Calculated properties

gas-phase dissociation SiH2=NH → SiH2 + NH, parent molecule: silanimine by PBE0-D3(BJ)//ωB97X-D3(BJ) (remark: not checked against measurements) → BDE at 0 K 4.58 eV